AM05 gives orthorhombic GaGe4Mn4Zn3 (Amm2, orthorhombic) a magnetization M of 0.70 μB/atom. r²SCAN gives tetragonal CrSb4W (I422, tetragonal) a magnetization M of 0.50 μB/atom. PBEsol predicts that orthorhombic FNdTe (Cmme, orthorhombic) has a magnetization M of 0.00 μB/atom. r²SCAN predicts that Ca2IrNiO6 (I4/m) (remark: doubtful: the cell isn't fully relaxed) has a magnetization M of 0.50 μB/atom. HSE06 predicts that cubic Fe3Se4 (Fd-3m, cubic) (under 5 GPa) (remark: doubtful: the cell isn't fully relaxed) has a magnetization M of 1.71 μB/atom. In experiments on Fe3Se4 (ordered NiAs type, C2/m) at ambient pressure, the saturation moment per atom is 0.0986 μB. r2SCAN+rVV10 predicts that orthorhombic Fe2HfMn2Si4Zr (C222, orthorhombic) (strained +1.8% in shear between [010] and [001]) has a magnetization M of 0.97 μB/atom. PBEsol predicts that orthorhombic MgMn2Se2Te (Imm2, orthorhombic) (in the unit cell of MgZn2Se2Te) has a magnetization M of 1.66 μB/atom. vdW-DF2 predicts that HfScCu (P4/nmm) (on the lattice of HfTiCu) has a magnetization M of 0.17 μB/atom. LAK gives orthorhombic B2Mn2Pt (Cmmm, orthorhombic) a magnetization M of 1.43 μB/atom. HSE06 gives ilmenite-type Cl3MnNa (under biaxial strain of -1.5% in the (11-20) plane) a magnetization M of 1.00 μB/atom. HISS predicts that trigonal CoCu2In2 (P3m1, trigonal) (under 16 GPa) has a magnetization M of 0.35 μB/atom. PBEsol gives monoclinic NiPd4 (C2/m, monoclinic) (remark: doubtful) a magnetization M of 0.43 μB/atom. LAK predicts that tetragonal CoNZn3 (P4/mmm, tetragonal) (-2% uniaxial strain parallel to [001]) has a magnetization M of 0.19 μB/atom. LDA+U+SOC predicts that hexagonal In2Ni2Te (P-6m2, hexagonal) has a magnetization M of 0.04 μB/atom. HSE06 predicts that MnPtCu2 (I4/mmm) (+3% uniaxial strain along [110]) has a magnetization M of 1.14 μB/atom. vdW-DF-cx+U predicts that CuSO4 (I-4) (on the lattice of AgSO4) has a magnetization M of 0.16 μB/atom.